Calculated properties

parallel WS2 bilayer at 50% of the in-plane displacement from AbA BcB to AbA CaC, in-plane lattice strained -4% along both axes, site letters run upward, cations lowercase and anions uppercase
functional: optB86b-vdW
remark: not checked against measurements; sensitive to the choice of valence shells
energy relative to AbA BcB stacking: 12.20 meV per unit cell
interlayer spacing between the facing atomic planes: 3.223 Å

parallel bilayer of H-MoTe2 in AbA AbA stacking, stacking sequence read from the bottom up, capital letters denote anions
functional: optB86b-vdW
remark: not checked against measurements; sensitive to the choice of valence shells
energy relative to AbA BcB stacking: 90.45 meV per unit cell
interlayer spacing between the facing atomic planes: 4.172 Å

bilayer of H-MoSTe (S-Mo-Te from the bottom) on WSe2 with its upper layer shifted 1/6 of the cell's long diagonal from AbA AbA stacking, sites lettered from the bottom, anions in capitals, strained to a common lattice, AbA BcB is at 1/3
functional: r2SCAN+rVV10
remark: not checked against measurements
energy relative to AbA BcB stacking: 52.87 meV per unit cell
interlayer spacing between the facing atomic planes: 3.497 Å
electrostatic potential step (vacuum above minus below): 1418.0 mV

AbA CaC-stacked van der Waals heterostructure of monolayer WSSe (S-W-Se, S side down) on monolayer WSe2, stacking sequence read from the bottom up, capital letters denote anions, lattice-matched by strain
functional: HSE06-D3(BJ) on r2SCAN+rVV10 geometries
remark: not checked against measurements; sensitive to the layer spacing, which this method didn't relax
energy relative to AbA BcB stacking: 10.16 meV per unit cell

WSe2 bilayer in the fully eclipsed AA configuration (AbA AbA), in-plane lattice strained -4% along both axes, site letters run upward, cations lowercase and anions uppercase
functional: r2SCAN+rVV10
remark: not checked against measurements
energy relative to AbA BcB stacking: 59.84 meV per unit cell
interlayer spacing between the facing atomic planes: 3.877 Å

a bilayer of MoSSe (S-Mo-Se from the bottom) on MoSe2 midway between AbA BcB and AbA CaC stacking, sites lettered from the bottom, anions in capitals, strained to a common lattice
functional: rev-vdW-DF2
remark: not checked against measurements; sensitive to the choice of valence shells
energy relative to AbA BcB stacking: 21.46 meV per unit cell
interlayer spacing between the facing atomic planes: 3.182 Å

MoSe2 bilayer in the fully eclipsed AA configuration (AbA AbA), in-plane lattice strained -4% along both axes, site letters run upward, cations lowercase and anions uppercase
functional: optB86b-vdW
remark: not checked against measurements; sensitive to the choice of valence shells
energy relative to AbA BcB stacking: 62.42 meV per unit cell
interlayer spacing between the facing atomic planes: 3.794 Å